Calculated properties

Calculations on Zr₃Ru₂WSi₃ (No. 38) with MACE-MPA-0 (machine-learned potential) yield a bulk modulus of 191 GPa.
Calculations on vacancy-ordered double perovskite Cs₂SnCl₆ with HSE06@PBE yield a computed smallest direct gap of 4.029 eV. Experiment gives it a band gap of 3.9 eV (vacancy-ordered double perovskite).
With HSE06@PBE, we obtain for a (100)-oriented YAgTe₂ surface (No. 113) (10.4 Å thick film) an electron affinity of 4.3 eV.
Calculations on a (010)-oriented SnGe₄Te₅ surface (No. 8) (6.3 Å thick film) with PBEsol (remark: doubtful: the cell's symmetry or starting geometry may have kept it from a lower structure) yield an ionization energy of 4.7 eV.
With PBE, we obtain for Tl₂Ga₂SeTe₃ (No. 63) a volume of 31 Å³/atom.
Calculations on a (112̄0)-oriented CuPt-ordered GaAlAs₂ surface (10.1 Å thick film) with PBEsol yield a computed smallest direct gap of 1.087 eV.
Calculations on berndtite (SnS₂) (No. 164) with PBE+D3(BJ) yield a lattice constant a of 3.671 Å, a lattice constant c of 5.796 Å, a density of 4.488 g/cm³, a mean distance to the nearest neighbour of 2.584 Å and a mean spacing of the layers of 5.795 Å. In experiments on it, a = 3.64, c = 5.87 Å (trigonal) and the density is 4.5 g/cm³ (hexagonal).
With PET-OMat-S (machine-learned potential), we obtain for AuInTe₂ (No. 156) a volume of 35 Å³/atom.
With PET-OMAD-S (machine-learned potential), we obtain for a (112̄0)-oriented hexagonal delafossite CuScO₂ surface (6.5 Å thick film) a surface energy of 1.0 J/m2.
Calculations on Sc₃AlGaN₅ (No. 63) with PBE yield a formation energy of -1.3 eV/atom.
With PBE, we obtain for a (010)-oriented AuAlS₃ surface (No. 9) (5.6 Å thick film) (remark: doubtful: it includes the strain energy of another functional's geometry) a surface energy of 0.2 J/m2.
With LDA, we obtain for a sheet of W2MoS5Se (Cm) (1 layer) (remark: doubtful) an ionization energy of 5.8 eV.